We ran DFT-PBEsol on tetragonal lanthanum vanadate (space group I4_1/amd, No. 141) ((100)-plane biaxial strain: +2%) and found that its me* is 1.21 mₑ.